Task: estimate the HSE06 result for a neutral missing Na atom (V<sub>Na</sub>) (site 2 of 3) in Na<sub>5</sub>NpO<sub>6</sub> (sodium neptunium oxide) [C2/m] (36-atom cell) (remark: doubtful: the k-mesh, or the interpolation on it, may be too coarse).
Answer: calculated width of the largest electronic gap close to E<sub>F</sub> 2.558 eV and calculated E<sub>LUMO</sub> − E<sub>HOMO</sub> 0.000 eV

Q: What does r²SCAN+rVV10 give for the (001) facet of CaNi<sub>4</sub>Si<sub>6</sub> (calcium nickel silicide) [I-42m] (12.6 Å film)?
A: The density of states within about 0.2 eV of the Fermi energy is 0.322 states/eV per atom.

Q: What does PBEsol give for the (110) surface of Ti4VPd3 [P4/mmm] (4.1 Å film)?
A: The vacuum work function is 4.1 eV.

Task: estimate the LDA result for intermetallic CsRbCdPb [Ama2] (remark: doubtful: it includes the strain energy of another functional's geometry).
Answer: mixing energy relative to Cs<sub>2</sub>CdPb and Rb<sub>2</sub>CdPb in the Cmcm structure 2.461 meV atom⁻¹

Task: estimate the N12-SX result for Cd on the Hg site (Cd<sub>Hg</sub>) in NiHg<sub>2</sub>TeO<sub>6</sub> [R-3] (1 in 8) (remark: not the ground state).
Answer: calculated width of the largest electronic gap close to E<sub>F</sub> 1.891 eV, calculated E<sub>LUMO</sub> − E<sub>HOMO</sub> 1.891 eV, net spin magnetization integrated over the cell 8 μ_B and maximum spin magnetic moment on a single atom 1.738 μ_B

Q: What does r2SCAN give for Na<sub>2</sub>MgSnSe<sub>4</sub> (sodium magnesium tin selenide) [I-4]?
A: The directional harmonic mean hole mass ⟨1/m<sub>h</sub>*⟩⁻¹ is 0.650 m_e, the polycrystalline shear modulus in the Voigt-Reuss-Hill approximation is 7.30 GPa, the VRH Young's modulus is 19.84 GPa, the second-order elastic constant C<sub>11</sub> is 50.77 GPa and the second-order elastic constant C<sub>12</sub> is 22.19 GPa.

Q: What does HSE03 give for TiTa [P4/mmm]?
A: The density of states within about 0.2 eV of the Fermi energy is 1.517 states/eV per atom.

Q: What does HSE06 give for MgIn2Po4 [I-42m]?
A: The calculated bandgap energy is 0.5 eV.